Computed values

Crystal & Symmetry & Case & Theory & Result \\
\hline
trigonal GaAl3AsSb3 & P3m1 & +1.2% [0001] uniaxial strain & PBEsol+D3(BJ) & volume 26.9 Å³ per atom \\
orthorhombic Mg2Cd2HgTe5 & Imm2 & (100) plane strained biaxially by +1.6% & r2SCAN & energy relative to the unstrained cell 3.526 meV/atom; mean in-plane stress, positive in tension 1.012 GPa \\
monoclinic V2Se5 & P21/m & - & r2SCAN & magnetic moment 0.19 μB per atom \\
rhombohedral Y2SnS & R-3m & in the unit cell of Y2GeS & PBEsol & lowest optical phonon at the zone centre (negative if imaginary) 146.8 cm⁻¹ \\
rhombohedral ordered Be2Ge0.5Sn0.5 & R-3m & - & PET-OMAD-S (machine-learned potential) & shear modulus (Hill average) 20.07 GPa; Young's modulus (Hill average) 55.86 GPa; elastic constant C11 120.2 GPa; elastic constant C12 68.52 GPa; elastic constant C13 64.57 GPa; elastic constant C33 137.8 GPa \\
Ba2Cu & I4/mmm & - & HSE06 & volume 41.8 Å³ per atom \\
cubic CuPd2Sn & Fm-3m & - & PET-OMat-S (machine-learned potential) & lowest optical phonon at the zone centre (negative if imaginary) 115.0 cm⁻¹ \\
monoclinic VZr2Se2S4 & C2/m & - & rVV10 & density of states within about 0.4 eV of the Fermi level 0.465 states/eV per atom; spin polarisation near the Fermi level 78.48 %; shear modulus (Hill average) 21.95 GPa; Young's modulus (Hill average) 55.34 GPa; highest zone-centre vibration of the computed cell 312.3 cm⁻¹; largest spin moment on one atom 1.102 μB \\